crystal	symmetry	case	theory	remark	result
layered hexagonal (held flat) AlN with Zn on 25% of the cation sites and Zr on 25% of the cation sites	-	stress-free, one quasi-random Al24Zn12Zr12N48 cell	r2SCAN+rVV10	-	CN_eff(Al) 4.3; d_mean(Al), bond length 1.958 Å; CN_eff(Zn) 4.1; d_mean(Zn), bond length 2.079 Å; CN_eff(Zr) 4.6; d_mean(Zr), bond length 2.107 Å
SnO2 (P42/mnm) doped on the O site at an atomic ratio F/(F + O) = 1.56% (8.6×10²⁰ cm⁻³)	-	periodic array of neutral dopants, at the undoped r2SCAN lattice, no spin-orbit coupling	HSE06 on r2SCAN geometries	this method missed its lab check	m_opt,∥c (undoped host, RBA, matched electron concentration) 0.316 m₀; in-plane (⊥ c) electron optical mass for the rigid-band host at equal carrier concentration 0.389 m₀
cubic Rh	Fm-3m	substitutional O (O_Rh) in the off-centre configuration	PBEsol	not checked against measurements	formation energy relative to the most stable O site 0.29 eV
orthorhombic HfSi2	Cmcm	V_HfV_Si	PBEsol + transition-state theory with r2SCAN vibrations	the same calculation in r2SCAN missed its lab check on diffusion in compounds; a lower path may exist	log10 of the defect diffusion coefficient along the a axis in cm²/s at 300 °C -21.6